First-principles data

compound; system; functional; TS bond length of the new N-Al bond [Å]; N···N distance at the TS (bond formation) [Å]; N-N distance at the transition state (a bond that the reaction breaks) [Å]; lower bound on the magnitude of the TS imaginary frequency [1/cm]
clean AlN(101̄0) surface; "reaction N2H4(g) → NH2* + NH2* (dissociative adsorption; NH2 goes to the Al atom and NH2 to the N atom) at two top atoms that face each other across a trough (bare Al and bare N), in-plane supercell area of 1.23 nm²"; r²SCAN+rVV10; 1.96; 2.03; 1.97; 362